Computed values

According to HSE06, CaYCuSe₃ [Cmcm] has a calculated band gap of 1.8 eV.

According to HSE06, Hg7Cd8RuSe8S8 [P1] has a calculated band gap of 0.3 eV.

At the HSEsol level, Ba₇SrAs₁₆S₃₂ [P1] shows a calculated band gap of 2.7 eV.

According to HSE06, alpha-BaZr(PO₄)₂ has a calculated band gap of 6.2 eV.

At the HSE06 level, Sr₃Al₂O₆ [R3̄m] shows a calculated band gap of 4.9 eV. Experimentally, Sr3Al2O6 (Pa-3) has a band gap of 6.3 eV.

At the evGW0 level, LiSrN [P4₂/mmc] shows a calculated band gap of 1.3 eV.

At the HSE06 level, Mg₃Si₂Se₆ [P3̄1c] shows a calculated band gap of 3.2 eV.

At the HSE06 level, CuZn₂GaS₄ [I4̄2m] shows a calculated band gap of 2.6 eV.